Computed values

DFT (r2SCAN) gives Au impurity in the Σ17 (410)/[001] symmetrical tilt grain boundary of fcc Cu (Cu substitutional site, 1.9 Å off the boundary plane, 1 solute/0.79 nm²) (remark: this method missed its lab check) a segregation energy from a substitutional site in bulk Cu (negative if bound) of -0.11 eV.